Formula, Space group, Method, Modulus of rigidity (G) [GPa], Elastic modulus (E) [GPa], measured
B3 O6 Ti1, "P6_3cm, No. 185", DFT-r2SCAN, 26, 64, -
Ac5 Ag1 S4, "P4/mmm, No. 123", r²SCAN+rVV10, 32, 83, -
F6 Li2 V1, "R-3, No. 148", r²SCAN+rVV10, 17, 44, -
O5 Rb1 Sc3, "R32, No. 155", DFT-r2SCAN, 59, 153, -
Ba5 O13 Sn4, "I4/mmm, No. 139", DFT-r2SCAN, 80, 202, -
Bi16Te23, C2/m, DFT-PBEsol, 4, 12, -
NaRhSi2O6, C2/c, DFT-r2SCAN, 72, 183, -
In2 Na3 S6 Sc1, "C2/m, No. 12", DFT-r2SCAN, 33, 83, -
Be5 N4 Ti1, "Pbcm, No. 57", DFT-r2SCAN, 199, 465, -
AcCl3, P63/m, r²SCAN+rVV10, 17, 43, -
As1 P1 Sc1 Ti1, "P4/nmm, No. 129", r²SCAN+rVV10, 73, 181, -
Cl1 F1 N2 Zn4, "I-42m, No. 121", r²SCAN+rVV10, 33, 89, -
Au3 Mg1 Ni1 Pt5, "C2/m, No. 12", DFT-r2SCAN, 48, 132, -
Al4 Cr5 Se12, "P2/m, No. 10", r²SCAN+U+rVV10, 20, 51, -
As2 Be1 Si1, "Pmc2_1, No. 26", r²SCAN+rVV10, 63, 152, -
MgHf4N5, I4/m, DFT-r2SCAN, 183, 444, -
Bi1 Hg1 Nb2 Ti2 W2, "Cmcm, No. 63", DFT-r2SCAN, 39, 107, -
zinc-blende gallium(III) arsenide, -, r²SCAN+rVV10, 48, 118, "shear modulus = 46.6 GPa, Young's modulus = 120.4 GPa (zincblende, isotropic polycrystal average)"
As2 Cd1 Hf1 Pt2, "I-42d, No. 122", DFT-r2SCAN, 29, 81, -
Ba4 Si1 Te2, "I-42d, No. 122", DFT-r2SCAN, 16, 41, -
Ni3IrO6, R3, DFT-r2SCAN, 86, 225, -
lutetium orthoniobate, "I4_1/amd, No. 141", DFT-r2SCAN, 35, 97, -
Mg3Se2S, I-4m2, r²SCAN+rVV10, 18, 49, -
As1 Cu2 Li4 S8 Sb1, "P-4, No. 81", DFT-r2SCAN, 20, 51, -
Pt1 Rb2 Se4 Sn1, "I4/mcm, No. 140", r²SCAN+rVV10, 14, 37, -
Co5MnAu6O12, C2/m, r²SCAN+U, 59, 160, -
Bi3 Lu1 O6, "Cm, No. 8", r²SCAN+U, 34, 85, -
Al1 H3 N1 O4 P1, "P3, No. 143", r²SCAN+rVV10, 18, 44, -
Ba1 Pd1 S4 Sn1, "I4/mcm, No. 140", DFT-r2SCAN, 12, 33, -
Mg2 S23 Zn22, "Pm, No. 6", DFT-r2SCAN, 33, 86, -
Bi12 O24 Pt1 Ru1 Y2, "P-1, No. 2", DFT-r2SCAN, 28, 73, -
N1 Na1 S25 Ta4 Ti9, "P1, No. 1", DFT-r2SCAN, 18, 43, -